HSE06 (partly with r2SCAN force constants) + T-matrix and Boltzmann transport predicts that a substitutional Gd impurity at the Al site in corundum (aluminum oxide) (isotropic average, with 1e20 neutral defects per cm³) (remark: the same calculation in r2SCAN missed its lab check; may not be converged in the phonon mesh) has a lattice thermal conductivity κL at 300 K for a boundary mean free path of 20 nm of 10.3 W/mK, a lattice thermal conductivity κL at 300 K for a boundary mean free path of 100 nm of 15.0 W/mK and a lattice thermal conductivity κL at 300 K for a boundary mean free path of 1000 nm of 20.3 W/mK.
DFT-HSE06 predicts that LuAlSi [Cmcm] (DFT-r2SCAN optimised structure, a0 < c0 < b0) has an average carrier speed at the Fermi level of 8.71 ×10⁵ m/s.
DFT-r2SCAN gives a free-standing 0.31 nm thick (111) film of NiSi2 [Fm-3m] (3 atomic layers, both faces Si-terminated and cut 0.78 Å above the next Ni layer) a g(EF), electronic density of states per atom at the Fermi level of 0.518 states/(eV atom).
DFT-HSE06 predicts that O vacancy near the amorphous SiO2/amorphous InGaZnO4 interface (model 2) (1.8 Å into the amorphous SiO2 from interface 1, total charge 0, reaction: Si-Si + HF → Si-F + H-Si) (remark: one path at one site in one model; may include a change elsewhere in the stack; the reactants have a lower arrangement; not checked against measurements) has an initial-state energy relative to the isolated neutral site and gas-phase HF of -0.12 eV.
PBE0-D3(BJ)//ωB97X-D3(BJ) predicts that the gas-phase dissociation GaMe2(acac) → GaMe(acac) + CH3 (acac: acetylacetonato) (remark: not checked against measurements) has a dissociation energy at 0 K of 3.27 eV.
optB88-vdW on rev-vdW-DF2 geometries predicts that an ordered monolayer of the thiol C11H24OS (R-SH → RS* + ½ H2, R = 11-hydroxyundecyl) on unmodified molybdenum (110) (3.58 molecules per square nanometre, with 1 in the computational cell) (remark: not checked against measurements) has a ΔE_rxn per molecule (vs uncoated surface + gas, negative if favourable) of -3.80 eV.
r2SCAN-D4//ωB97X-D3(BJ) gives gas-phase ligand exchange between SiH(CH3)3 and AlH3 to form SiH2(CH3)2 and AlH2(CH3) (remark: not checked against measurements) a singlet TS enthalpy relative to isolated reactants (T = 298 K) of 62.2 kJ mol⁻¹.
RPBE//rev-vdW-DF2 gives the surface reaction CHC(CF2)O_ads → CHC(CF)O_ads + F_ads on single-crystal Cu(111) (remark: not checked against measurements) a reaction energy with each species adsorbed separately of 0.15 eV.
DFT-r2SCAN predicts that an O atom (bonded to 1 In and 2 Ga; 3.42 Å from the defect) at an O vacancy (charge +2; the missing O was bonded to 1 In, 2 Ga and 1 Zn; nearest metals Ga at 2.2 Å, Ga at 2.2 Å, In at 2.3 Å, Zn at 2.7 Å and In at 3.3 Å) in amorphous InGaZnO4 (remark: not checked against measurements; a learned potential made the glass; without the cell's charged background, about 0.2 eV higher per unit of positive charge; with the core hole its sign may differ) has an O 1s binding energy shift without final-state effects, relative to the O average in the defect-free film of 0.10 eV and a change in the atom's initial-state O 1s binding energy on introducing the defect of 0.30 eV.
r2SCAN+rVV10 gives the etch step (*Si)2SiF2 + H(g) → (*Si)SiHF2 + *Si• (H• breaking the Si-Si back bond; once the site has reacted with 1 F2) on Si(100)-(2×1), with one F on each dimer atom (1.18 nm² cell) (remark: not checked against measurements; its electronic state is in doubt) a lowest reaction energy found among the sites, separated reactants to product of -1.37 eV.
HSE06 (partly with r2SCAN force constants) + T-matrix and Boltzmann transport gives F on O's site in monoclinic HfO2 [P21/c] (threefold O site, charge +1, no free-carrier scattering, averaged over directions) (remark: the same calculation in r2SCAN missed its lab check on dopants that give free carriers; the defect's scattering is probably a little low; the host's anharmonic force constants fit less well than usual) a critical defect concentration for a 10% drop in κL at 300 K of 2.9e+20 per cm³.
ωB97M-V/SMD//B3LYP-D4 predicts that Si-O bond breaking by HF2⁻(aq) in SiO2 modeled as a SiF3-OSi(OH)F2 cluster (1 M etchant, 3 more waters treated explicitly, associative channel, distinct from the lowest-lying path found) (remark: this method missed its lab check; rough, as a constrained structure stands in for a saddle) has an overall free-energy barrier ΔG‡ (25 °C, largest climb from the reactants or any earlier minimum) of 31.9 kJ mol⁻¹.
LDA on r2SCAN+rVV10 geometries gives a substrate-free ZrO2 film 6 cation layers thick, cut parallel to the (010) plane of the monoclinic P21/c crystal (exchange of one O for 2 F on both faces, 1 per face per 27 Å² cell) (remark: not checked against measurements) a γ_surf (mean of both faces, relative to the crystal and free HF and H2O at 0 K) of 0.26 J m⁻², a formation energy relative to bulk monoclinic P21/c and gas-phase HF and H2O at 0 K of 72.0 meV per cation, an energy of the exchange reaction between the bare film and HF, evolving H2O, per O replaced by 2 F (negative if exothermic) of -2.211 eV and a magnitude of the vacuum-level offset between the two faces of 0.00 eV.
PBE0-D3(BJ)//ωB97X-D3(BJ) gives the gas-phase dissociative electron attachment e⁻ + BMe2F → BMeF⁻ + CH3 (remark: not checked against measurements) a 0 K thermochemical threshold energy of 4.21 eV.
DFT-HSE06 predicts that YMgAg [P-62m] (after r2SCAN structural relaxation) has an average carrier speed at the Fermi level of 5.23 ×10⁵ m/s.
DFT-r2SCAN predicts that Cl diffusing interstitially in ditantalum nitride [P-31m] (at rest Cl takes a site of N and pushes that atom out, at the highest saddle for diffusion within the (001) plane, Cl next to 6 Ta and 4 N) has a q_Bader(Cl) of -1.01 e and a QTAIM atomic basin volume of Cl of 14.2 Å3.